{"compound": "SrNiPdSn2", "space_group": "I-4m2, No. 119", "method": "r²SCAN", "wavelength of the dip in reflectivity [nm]": 650, "reflectance R(λ_dip) [%]": 40}
{"compound": "Y6In2BO", "space_group": "Fm-3m", "method": "r²SCAN", "wavelength of the dip in reflectivity [nm]": 660, "reflectance R(λ_dip) [%]": 45}
{"compound": "Ti2CBi", "space_group": "R-3m", "method": "r²SCAN", "wavelength of the dip in reflectivity [nm]": 480, "reflectance R(λ_dip) [%]": 45}
{"compound": "Ti8C4N3", "space_group": "C2/m, No. 12", "method": "r²SCAN", "wavelength of the dip in reflectivity [nm]": 490, "reflectance R(λ_dip) [%]": 37}
{"compound": "Y2NiAl7", "space_group": "I41md", "method": "r²SCAN", "wavelength of the dip in reflectivity [nm]": 440, "reflectance R(λ_dip) [%]": 56}
{"compound": "SrPtBi", "space_group": "Pnma, No. 62", "method": "r2SCAN+rVV10", "wavelength of the dip in reflectivity [nm]": 580, "reflectance R(λ_dip) [%]": 42}
{"compound": "La2Pt3CuZn4", "space_group": "P-4m2", "method": "r²SCAN", "wavelength of the dip in reflectivity [nm]": 480, "reflectance R(λ_dip) [%]": 44}
{"compound": "Sc3Sn", "space_group": "P6_3/mmc, No. 194", "method": "r²SCAN", "wavelength of the dip in reflectivity [nm]": 740, "reflectance R(λ_dip) [%]": 46}
{"compound": "Sc5CSe4", "space_group": "I4/mmm", "method": "r²SCAN", "wavelength of the dip in reflectivity [nm]": 650, "reflectance R(λ_dip) [%]": 19}
{"compound": "Sc4OsHg3", "space_group": "P4/mmm", "method": "r²SCAN", "wavelength of the dip in reflectivity [nm]": 410, "reflectance R(λ_dip) [%]": 42}
{"compound": "vanadium aluminium carbide MAX phase", "space_group": "P6_3/mmc, No. 194", "method": "r²SCAN", "wavelength of the dip in reflectivity [nm]": 640, "reflectance R(λ_dip) [%]": 41}
{"compound": "BaNi2P2", "space_group": "Fddd, No. 70", "method": "r²SCAN", "wavelength of the dip in reflectivity [nm]": 460, "reflectance R(λ_dip) [%]": 26}
{"compound": "HfRh2Al5", "space_group": "I4/mmm, No. 139", "method": "r²SCAN", "wavelength of the dip in reflectivity [nm]": 520, "reflectance R(λ_dip) [%]": 48}
{"compound": "V7Ru", "space_group": "Im-3m", "method": "r²SCAN", "wavelength of the dip in reflectivity [nm]": 440, "reflectance R(λ_dip) [%]": 54}
{"compound": "ScFe4Ru", "space_group": "F-43m, No. 216", "method": "r²SCAN", "wavelength of the dip in reflectivity [nm]": 480, "reflectance R(λ_dip) [%]": 51}
{"compound": "Zr3Al", "space_group": "I4/mmm, No. 139", "method": "r²SCAN", "wavelength of the dip in reflectivity [nm]": 440, "reflectance R(λ_dip) [%]": 54}